First-principles data

We ran HSE06 on B2 TiRu (+1.5% uniaxial strain along [111]) (remark: doubtful: the run may have ended in a false, metastable or unconverged electronic or spin state) and found that its DOS near E_F (about ±0.2 eV) is 0.148 states/eV per atom.